Calculated properties

compound; space group; system; method; result; experiment
P2-sodium cobalt oxide; -; -; PBE; calculated band gap 0.8 eV; -
4H-silicon carbide; P6_3mc, no. 186; at p = 12 GPa; PBEsol; "cell parameter a 3.030 angstrom; c 9.916 angstrom; density ρ 3.379 g/cc; average nearest-neighbor distance 1.855 angstrom; minimum first-shell distance around Si 1.854 angstrom; longest Si–neighbour distance in the first coordination sphere 1.864 angstrom"; "SiC (4-layer polytype, P63mc) at ambient pressure: density 3.2 g/cm³ (ceramic, sintered, mixed 4H/6H, powder with 1.69 wt% O); SiC (4H, P63mc) at ambient pressure: a = 3.081, c = 10.085 Å"